Computed values

Crystal	Space group	Case	Functional	Remark	Highest saddle-point energy relative to the substitutional solute [eV]
Ta	P42/mnm, no. 136	interstitial Cu diffusion	DFT (r2SCAN)	this method missed its lab check	3.10